formula; case; method; remark; adsorption energy prior to reaction, negative for binding [eV]
Si(100)-(2×1) with 0.5 ML OH and 0.5 ML H, one of each per dimer, every OH on the same side of the dimer row; reaction O-H* + Hf(NEtMe)4 → O-Hf(NEtMe)3* + HNEtMe (first ligand exchange), 1.18 nm² cell; HSE06-D3(BJ)//r2SCAN+rVV10 with a ωB97M-V cluster correction; "not checked against measurements; crowded by its periodic images"; -1.45
α-cristobalite SiO2(101) terminated by 4.9 non-geminal single silanol groups per nm²; "reaction O-InMe2* + O3 → O-InMe(CH2-OOOH)* (oxidant's insertion; following O-H* + InMe3 → O-InMe2* + CH4; the grafted In is bonded to one O and one OH of the surface), 1.63 nm² cell"; RPBE//r2SCAN+rVV10; "not checked against measurements; an electron probably moves on adsorption; the surface has already gained unpaired spins"; 0.20